{"formula": "ScZn11Al", "sg": "Imm2", "case": "(110)-oriented surface", "xc": "r2SCAN meta-GGA", "surface energy [J/m2]": 1.02}
{"formula": "Mn3Co4Ge6", "sg": "Cmm2", "case": "(010)-oriented surface", "xc": "r2SCAN meta-GGA", "surface energy [J/m2]": 1.45}
{"formula": "LiBaSb", "sg": "Pnma", "case": "(101)-oriented surface", "xc": "r2SCAN meta-GGA", "surface energy [J/m2]": 0.51}
{"formula": "Mg7Au2In", "sg": "I4/mmm", "case": "(100) surface", "xc": "r2SCAN meta-GGA", "surface energy [J/m2]": 0.84}
{"formula": "AgCdGaTe3", "sg": "C222_1", "case": "(510)-oriented surface", "xc": "r2SCAN meta-GGA", "surface energy [J/m2]": 0.30}
{"formula": "Pb2CdBr6", "sg": "P-31m", "case": "(11-22)-oriented surface", "xc": "r²SCAN+rVV10", "remark": "perhaps lowered by a distortion", "surface energy [J/m2]": 0.22}
{"formula": "YZr3N", "sg": "Pm-3m", "case": "(211)-oriented surface", "xc": "r2SCAN meta-GGA", "surface energy [J/m2]": 1.42}
{"formula": "FeB2O4", "sg": "Pbcn", "case": "(001)-oriented surface", "xc": "r2SCAN meta-GGA", "surface energy [J/m2]": 0.44}
{"formula": "TaWN", "sg": "P4/nmm", "case": "(001) surface", "xc": "r2SCAN meta-GGA", "surface energy [J/m2]": 1.48}
{"formula": "KCuZnTe2", "sg": "I-4m2", "case": "(102)-oriented surface", "xc": "r²SCAN+rVV10", "surface energy [J/m2]": 0.35}
{"formula": "Ba8Sr8ThTi15O48", "sg": "Imm2", "case": "(001) surface", "xc": "r2SCAN meta-GGA", "surface energy [J/m2]": 1.05}
{"formula": "La7Ta8VO8N16", "sg": "P1", "case": "(100)-oriented surface", "xc": "r2SCAN meta-GGA", "remark": "may be polar", "surface energy [J/m2]": 1.49}
{"formula": "TiWB2", "sg": "Amm2", "case": "(001)-oriented surface", "xc": "r2SCAN meta-GGA", "surface energy [J/m2]": 3.79}
{"formula": "SrScBi", "sg": "I4/mmm", "case": "(001)-oriented surface", "xc": "r²SCAN+rVV10", "surface energy [J/m2]": 0.45}
{"formula": "TaNbV2Ni2", "sg": "Amm2", "case": "(311)-oriented surface, nonmagnetic calculation", "xc": "r2SCAN meta-GGA", "surface energy [J/m2]": 2.84}
{"formula": "tetragonal diiron boride", "sg": "I4/mcm", "case": "(332)-oriented surface", "xc": "RPBE", "surface energy [J/m2]": 2.49}
{"formula": "Ti3ON", "sg": "R3c", "case": "(01-12) surface", "xc": "r2SCAN meta-GGA", "surface energy [J/m2]": 2.00}
{"formula": "Na2HfTe3", "sg": "C2/m", "case": "(131)-oriented surface", "xc": "r²SCAN+rVV10", "surface energy [J/m2]": 0.36}
{"formula": "TiTa3Si2", "sg": "Fmm2", "case": "(131)-oriented surface", "xc": "r2SCAN meta-GGA", "surface energy [J/m2]": 2.63}
{"formula": "pentasulfur hexanitride", "sg": "C2/c", "case": "(11-1)-oriented surface", "xc": "r²SCAN+rVV10", "surface energy [J/m2]": 0.15}
{"formula": "C6O2F4", "sg": "P21/c", "case": "(11-1) surface", "xc": "r²SCAN+rVV10", "surface energy [J/m2]": 0.17}
{"formula": "kesterite-type CZTSe", "case": "(112)-oriented surface", "xc": "r2SCAN meta-GGA", "surface energy [J/m2]": 0.45}
{"formula": "Sc2Al3", "sg": "Fdd2", "case": "(311)-oriented surface", "xc": "r²SCAN+rVV10", "surface energy [J/m2]": 1.66}
{"formula": "GdRhTe", "sg": "Pnma", "case": "(210)-oriented surface", "xc": "r²SCAN+rVV10", "surface energy [J/m2]": 0.94}
{"formula": "MgHgSnSe4", "sg": "I-4", "case": "(103)-oriented surface", "xc": "r²SCAN+rVV10", "remark": "may be polar", "surface energy [J/m2]": 0.58}
{"formula": "SrCuO2", "sg": "Cmcm", "case": "(010) surface", "xc": "r²SCAN+U", "surface energy [J/m2]": 0.73}
{"formula": "LaCu4Si2", "sg": "Cmmm", "case": "(010) surface", "xc": "r2SCAN meta-GGA", "surface energy [J/m2]": 1.43}
{"formula": "ScZr2Ga2", "sg": "P4/mbm", "case": "(001) surface", "xc": "r2SCAN meta-GGA", "surface energy [J/m2]": 1.89}
{"formula": "HfTa3C4", "sg": "Cmmm", "case": "(201)-oriented surface", "xc": "r2SCAN meta-GGA", "surface energy [J/m2]": 1.79}
{"formula": "La16OsPd15Sb32", "sg": "I-42m", "case": "(112)-oriented surface", "xc": "r²SCAN+rVV10", "surface energy [J/m2]": 0.95}
{"formula": "Nb5Mo", "sg": "C2/m", "case": "(110)-oriented surface", "xc": "r2SCAN meta-GGA", "surface energy [J/m2]": 2.64}
{"formula": "SrCaMgTeO6", "sg": "Pc", "case": "(11-1) surface", "xc": "r2SCAN meta-GGA", "surface energy [J/m2]": 1.42}